Calculated properties

compound  symmetry  functional  mean interband contribution to Im ε between 800 and 2500 nm  volume-normalized absorption cross-section of a small spherical particle in water, averaged over λ = 700–1350 nm [μm² per μm³]  volume-normalized absorption cross-section of a small spherical particle in water, averaged over λ = 400–700 nm [μm² per μm³]
Sc3IrZn2  P-3m1  r²SCAN  35.5  5.9  18.7
MnPt  No. 123  r²SCAN  15.8  1.4  8.5
Au5Ca4Ge3  No. 187  r²SCAN  26.5  5.83  22.0
Ti8C3N4  C2/m  r²SCAN  34.4  5.9  18.4
MgPd6Tl  No. 107  r²SCAN  51.7  4.1  18.2
CuGeNb  No. 62  r²SCAN  38.7  5.03  12.3